Task: estimate the transition-state theory on r2SCAN+rVV10 (no better than guessing on published processes) result for the initial uptake of (benzene)(1,3-cyclohexadiene)ruthenium after the inhibitor acetylacetone (enol) (100 Pa; a full layer wherever it stays) on bare Ru(0001) versus amorphous SiO2 with 4.1 OH per nm² (precursor at 10 Pa) (remark: this method missed its lab check on sticking probabilities; first steps on ideal surfaces, not a film's selectivity; one patch of a glass that a learned potential made; the limits are for a further step that takes 1 s or no time; the slab has a lower form; this approach missed its lab check on selectivity; uptake on Ru(0001) may be too high; uptake on SiO2 may be too low).
Answer: log10 uptake-rate ratio, Ru(0001) over SiO<sub>2</sub>, at 150 °C (lower bound) -6.2, log10 uptake-rate ratio, Ru(0001) over SiO<sub>2</sub>, at 250 °C (lower bound) -5.0, log10 uptake-rate ratio, Ru(0001) over SiO<sub>2</sub>, at 350 °C (lower bound) -4.1, upper limit of log10 of the uptake rate on Ru(0001) over that on SiO<sub>2</sub> at 150 °C -3.6, upper limit of log10 of the uptake rate on Ru(0001) over that on SiO<sub>2</sub> at 250 °C -0.2 and upper limit of log10 of the uptake rate on Ru(0001) over that on SiO<sub>2</sub> at 350 °C 2.1